Calculated properties

At the transition-state theory on r2SCAN+rVV10 level, the reaction Ru(chd)(CO)3 → C9H7O3Ru* + H* (by C-H scission, on the surface's metal atoms; Ru(chd)(CO)3 = tricarbonyl(1,3-cyclohexadiene)ruthenium) at a full inhibitor layer of pyridine (bound by pyridine → C5H4N* + ½ H2; 4.5 per nm²) on pristine (100) surface of TiN (1.78 nm² surface unit cell, gas-phase pressure of 10 Pa) (remark: not checked against measurements; from a constrained structure, not a true saddle; its electronic state is in doubt; with estimated vibrations) shows a lg(A/s⁻¹) for the forward reaction of the adsorbed reactant, T = 250 °C of 12.3 and a base-10 logarithm of the unimolecular rate constant from the adsorbed state in s⁻¹ at 250 °C of -21.0.

According to transition-state theory on r2SCAN+rVV10, the reaction N-[C2H6ClSi]* + Ru(EtCp)2 → N-Ru(EtCp)* + [C2H6ClSi]EtCp (Ru(EtCp)2 = bis(ethylcyclopentadienyl)ruthenium) at a full inhibitor layer of dichlorodimethylsilane (bound by SiMe2Cl2 + H* → SiC2H6Cl* + HCl; 2.6 per nm²), less one molecule per cell, on a-Si3N4 with an areal density of 4.3 per nm² for NH2 and 4.3 per nm² for NH (1.16 nm² surface unit cell, gas-phase pressure of 10 Pa) (remark: not checked against measurements; from a constrained structure, not a true saddle; its edge-sharing tetrahedra may be unusually reactive; one patch of a glass that a learned potential made; the slab has a lower form; with estimated vibrations) has a lg(A/s⁻¹) for the forward reaction of the adsorbed reactant, T = 250 °C of 12.9 and a base-10 logarithm of the unimolecular rate constant from the adsorbed state in s⁻¹ at 250 °C of -44.4.

At the transition-state theory on r2SCAN+rVV10 level, the reaction [C2H3O2]* + Ru(PhEt)(Et-chd) → [C2H3O2]Ru(PhEt)* + Et-chd (Ru(PhEt)(Et-chd) = (1-ethyl-1,4-cyclohexadiene)(ethylbenzene)ruthenium) at a full inhibitor layer of acetic acid (bound by AcOH + OH* → C2H3O2* + H2O; 3.4 per nm²), less one molecule per cell, on amorphous SiO2 with 4.1×10¹⁴ OH/cm² (1.45 nm² surface unit cell, gas-phase pressure of 10 Pa) (remark: not checked against measurements; crowded by its periodic images; from a constrained structure, not a true saddle; one patch of a glass that a learned potential made; the products lie above the transition state; the slab has a lower form; with estimated vibrations) shows a lg(A/s⁻¹) for the forward reaction of the adsorbed reactant, T = 250 °C of 13.0 and a base-10 logarithm of the unimolecular rate constant from the adsorbed state in s⁻¹ at 250 °C of -11.3.

According to transition-state theory on r2SCAN+rVV10, the reaction Hf(NMe2)4 → Hf(NMe2)3* + NMe2* (Hf(NMe2)4 = tetrakis(dimethylamido)hafnium) at a full inhibitor layer of benzaldehyde (bound by benzaldehyde → C7H5O* + ½ H2; 2.0 per nm²) on bare W(110) (1.48 nm² cell, gas at 10 Pa) (remark: not checked against measurements; from a constrained structure, not a true saddle; the inhibitors move aside, over an unknown barrier; with estimated vibrations) has a lg(A/s⁻¹) for the forward reaction of the adsorbed reactant, T = 250 °C of 12.8 and a base-10 logarithm of the unimolecular rate constant from the adsorbed state in s⁻¹ at 250 °C of 3.0.

According to transition-state theory on r2SCAN+rVV10, the reaction Ta(NMe2)5 → Ta(NMe2)4* + NMe2* (Ta(NMe2)5 = pentakis(dimethylamido)tantalum) at a full inhibitor layer of acetic acid (bound by AcOH → C2H3O2* + ½ H2; 6.7 per nm²) on bare (111) face of copper (1.48 nm² surface unit cell, gas-phase pressure of 10 Pa) (remark: not checked against measurements; a surface atom is drawn up, over an unknown barrier; from a constrained structure, not a true saddle; the inhibitors move aside, over an unknown barrier; with estimated vibrations) has a lg(A/s⁻¹) for the forward reaction of the adsorbed reactant, T = 250 °C of 14.1 and a base-10 logarithm of the unimolecular rate constant from the adsorbed state in s⁻¹ at 250 °C of -11.1.

According to transition-state theory on r2SCAN+rVV10, the reaction HfCp(NMe2)3 → Hf(C5H5)(NMe2)2* + NMe2* (HfCp(NMe2)3 = (cyclopentadienyl)tris(dimethylamido)hafnium) on bare Ru(0001) (1.01 nm² cell, gas at 10 Pa) (remark: this method missed its lab check on sticking probabilities; crowded by its periodic images; with estimated vibrations) has a lg(A/s⁻¹) for the forward reaction of the adsorbed reactant, T = 250 °C of 13.1 and a base-10 logarithm of the unimolecular rate constant from the adsorbed state in s⁻¹ at 250 °C of 4.2.

At the transition-state theory on r2SCAN+rVV10 level, the reaction Si-H* + SiMe3(NMe2) → Si-NMe2* + SiHMe3 (SiMe3(NMe2) = (dimethylamino)trimethylsilane) on Si(100)-(2×1), with one NH2 and one H on each dimer, and every NH2 on the same side of the row (1.18 nm² cell, gas at 10 Pa) (remark: this method missed its lab check on sticking probabilities; a higher saddle may lie on the way; an unconfirmed saddle; from a constrained structure, not a true saddle; with estimated vibrations) shows a lg(A/s⁻¹) for the forward reaction of the adsorbed reactant, T = 250 °C of 9.5 and a base-10 logarithm of the unimolecular rate constant from the adsorbed state in s⁻¹ at 250 °C of -4.9.

According to transition-state theory on r2SCAN+rVV10, the reaction [C4H12NSi]* + Ru(tmm)(CO)3 → [C4H12NSi]Ru(tmm)(CO)2* + CO (Ru(tmm)(CO)3 = tricarbonyl(trimethylenemethane)ruthenium) at a full inhibitor layer of bis(dimethylamino)dimethylsilane (bound by SiMe2(NMe2)2 + H* → SiC4H12N* + C2H7N; 1.9 per nm²), less one molecule per cell, on amorphous RuO2 film on Ru(0001) bearing 3.8 OH/nm² (model of the native oxide on Ru) (1.57 nm² surface unit cell, gas-phase pressure of 10 Pa) (remark: not checked against measurements; an unconfirmed saddle; one patch of a glass that a learned potential made; with estimated vibrations) has a lg(A/s⁻¹) for the forward reaction of the adsorbed reactant, T = 250 °C of 12.4 and a base-10 logarithm of the unimolecular rate constant from the adsorbed state in s⁻¹ at 250 °C of -7.1.

According to transition-state theory on r2SCAN+rVV10, the reaction [O]* + Ru(tmm)(CO)3 → [O]Ru(tmm)(CO)2* + CO (Ru(tmm)(CO)3 = tricarbonyl(trimethylenemethane)ruthenium) at a full inhibitor layer of acetic acid (bound by AcOH → C2H3O* + O* + ½ H2; 3.9 per nm²) on bare Mo(110) (1.54 nm² cell, gas at 10 Pa) (remark: not checked against measurements; from a constrained structure, not a true saddle; the top may be a constrained point on the way into the layer; with estimated vibrations) has a lg(A/s⁻¹) for the forward reaction of the adsorbed reactant, T = 250 °C of 10.8 and a base-10 logarithm of the unimolecular rate constant from the adsorbed state in s⁻¹ at 250 °C of -1.0.

According to transition-state theory on r2SCAN+rVV10, the reaction SiMe3(NMe2) → SiMe3* + NMe2* (SiMe3(NMe2) = (dimethylamino)trimethylsilane) on amorphous MoO3 with 4.1 OH per nm² (a model of molybdenum's native oxide) (1.46 nm² cell, gas at 10 Pa) (remark: this method missed its lab check on sticking probabilities; a lower, reacted state exists; an electron probably moves on adsorption; one patch of a glass that a learned potential made; the adsorbed molecule is an ion; with estimated vibrations) has a lg(A/s⁻¹) for the forward reaction of the adsorbed reactant, T = 250 °C of 10.6 and a base-10 logarithm of the unimolecular rate constant from the adsorbed state in s⁻¹ at 250 °C of -0.4.

According to transition-state theory on r2SCAN+rVV10, the reaction [C2H3O2]* + MoO2Cl2 → Cl* + [C2H3O2]MoO2Cl* at a full inhibitor layer of acetic acid (bound by AcOH + OH* → C2H3O2* + H2O; 3.9 per nm²), less one molecule per cell, on amorphous Ta2O5 with 4.7×10¹⁴ OH/cm² (1.27 nm² surface unit cell, gas-phase pressure of 10 Pa) (remark: not checked against measurements; one patch of a glass that a learned potential made; the slab has a lower form; with estimated vibrations) has a lg(A/s⁻¹) for the forward reaction of the adsorbed reactant, T = 400 °C of 13.2 and a base-10 logarithm of the unimolecular rate constant from the adsorbed state in s⁻¹ at 400 °C of 7.3.

At the transition-state theory on r2SCAN+rVV10 level, the reaction butanal → C4H7O* + H* (as an enolate) on Cu native-oxide surrogate, Cu2O(100) with 5.6 bridging OH per square nanometer (1.43 nm² surface unit cell, gas-phase pressure of 10 Pa) (remark: this method missed its lab check on sticking probabilities; a lower path may exist; with estimated vibrations) shows a lg(A/s⁻¹) for the forward reaction of the adsorbed reactant, T = 250 °C of 11.7 and a base-10 logarithm of the unimolecular rate constant from the adsorbed state in s⁻¹ at 250 °C of -2.1.

According to transition-state theory on r2SCAN+rVV10, the reaction C5H13O2Si* + H2O → C5H14O3Si + H* at a full inhibitor layer of trimethoxy(propyl)silane (bound by Si(nPr)(OMe)3 + H* → SiC5H13O2* + CH4O; 2.5 per nm²) on amorphous HfO2 with 6.7×10¹⁴ OH/cm² (1.19 nm² surface unit cell, gas-phase pressure of 10 Pa) (remark: this method missed its lab check on layers' densities and losses; a higher saddle may lie on the way; one patch of a glass that a learned potential made; with estimated vibrations) has a lg(A/s⁻¹) for the forward reaction of the adsorbed reactant, T = 250 °C of 11.9 and a base-10 logarithm of the unimolecular rate constant from the adsorbed state in s⁻¹ at 250 °C of -1.2.

According to transition-state theory on r2SCAN+rVV10, the reaction O-H* + butanal → O-(butanal·H)* on amorphous Al2O3 with 7.2 OH per nm² (1.11 nm² cell, gas at 10 Pa) (remark: this method missed its lab check on sticking probabilities; includes a surface proton's move; one patch of a glass that a learned potential made; other bonds change too; the slab has a lower form; with estimated vibrations) has a lg(A/s⁻¹) for the forward reaction of the adsorbed reactant, T = 250 °C of 11.7 and a base-10 logarithm of the unimolecular rate constant from the adsorbed state in s⁻¹ at 250 °C of 2.9.

According to transition-state theory on r2SCAN+rVV10, the reaction SiH4 → SiH3* + H* on Ge(100)-(2×1) with H-Ge-Ge-H surface dimers (one H per dimer atom) (1.28 nm² surface unit cell, gas-phase pressure of 10 Pa) (remark: this method missed its lab check on sticking probabilities; with estimated vibrations) has a lg(A/s⁻¹) for the forward reaction of the adsorbed reactant, T = 250 °C of 12.6 and a base-10 logarithm of the unimolecular rate constant from the adsorbed state in s⁻¹ at 250 °C of -5.9.

According to transition-state theory on r2SCAN+rVV10, the reaction Mo(NtBu)2(NMe2)2 → Mo(NtBu)(NMe2)2* + NtBu* (Mo(NtBu)2(NMe2)2 = bis(tert-butylimido)bis(dimethylamido)molybdenum) on bare C54-TiSi2(001) (1.57 nm² cell, gas at 10 Pa) (remark: this method missed its lab check on sticking probabilities; a lower path may exist; includes a rearrangement of the surface; other bonds change too; the adsorbed molecule has a nearly broken bond; the slab has a lower form; with estimated vibrations) has a lg(A/s⁻¹) for the forward reaction of the adsorbed reactant, T = 250 °C of 14.8 and a base-10 logarithm of the unimolecular rate constant from the adsorbed state in s⁻¹ at 250 °C of 11.5.

At the transition-state theory on r2SCAN+rVV10 level, the reaction AcOH → OAc* + H* (by O-H scission; AcOH = acetic acid) on amorphous TiO2 with 4.1×10¹⁴ OH/cm² (1.46 nm² surface unit cell, gas-phase pressure of 10 Pa) (remark: this method missed its lab check on sticking probabilities; one patch of a glass that a learned potential made; with estimated vibrations) shows a lg(A/s⁻¹) for the forward reaction of the adsorbed reactant, T = 250 °C of 12.4 and a base-10 logarithm of the unimolecular rate constant from the adsorbed state in s⁻¹ at 250 °C of 11.1.

According to transition-state theory on r2SCAN+rVV10, the reaction O-H* + HfCp2Me2 → O-Hf(C5H5)Me2* + CpH (HfCp2Me2 = bis(cyclopentadienyl)dimethylhafnium) on amorphous WO3 with 4.1 OH per nm² (a model of tungsten's native oxide) (1.46 nm² cell, gas at 10 Pa) (remark: this method missed its lab check on sticking probabilities; a higher saddle may lie on the way; an unconfirmed saddle; one patch of a glass that a learned potential made; with estimated vibrations) has a lg(A/s⁻¹) for the forward reaction of the adsorbed reactant, T = 250 °C of 11.9 and a base-10 logarithm of the unimolecular rate constant from the adsorbed state in s⁻¹ at 250 °C of 0.9.